formula, symmetry, case, method, remark, result
monoclinic Cu2Mn3O8, C2, -, r²SCAN, -, Curie temperature 173 K; mean field temperature 254 K; Curie Weiss temperature -57 K; magnon bandwidth 167 meV; spin wave stiffness 125 meV Å²; exchange stiffness 2.7 pJ/m
AuGe2Te2, C2/c, 197Au Mössbauer spectrum, r2SCAN+rVV10, -, quadrupole splitting (Au) -0.99 mm/s; field gradient Vzz (Au) -8.47 ×10²¹ V/m²; field gradient's asymmetry (Au) 0.79
Ti2Pt2Au, P4/mbm, -, r²SCAN, -, field gradient Vzz (Au) 18.4 ×10²¹ V/m²; field gradient's asymmetry (Au) 0.00; quadrupole coupling size (Au) 244 MHz; highest NQR line (Au) 122 MHz
monoclinic GaAl2N3, Cc, -, r²SCAN, signs depend on the cell's orientation, electrons' part of the Pockels coefficient (r62) 0.26 pm/V; electrons' part of the Pockels coefficient (r21) 0.26 pm/V; electrons' part of the Pockels coefficient (r13) -0.18 pm/V
monoclinic BaW2TeO9, P21, "Nb incorporated on the W sublattice, site 2a at 0.28 0.52 0.26", r2SCAN with HSE06 band edges, -, zero phonon line (electron capture at charge 0) 3.41 eV; relaxation energy (electron capture at charge 0) 1.42 eV; mean phonon energy (electron capture at charge 0) 49 meV; lower bound on the Huang Rhys factor (electron capture at charge 0) 29.3; classical barrier to nonradiative capture (electron capture at charge 0) 0.70 eV; emission peak if radiative (electron capture at charge 0) 1.99 eV
MgMoTeO6, P21212, at 300 K, r2SCAN+rVV10, -, median speed (heat carriers along the best direction) 1.8 km/s
BaAu2As4, Fddd, -, r2SCAN+rVV10, -, field gradient Vzz (Au) -63.2 ×10²¹ V/m²; field gradient's asymmetry (Au) 0.04
tetragonal Ca2AuZn4Ge3, P-4m2, -, r²SCAN, -, quadrupole coupling size (Au) 200 MHz; highest NQR line (Au) 100 MHz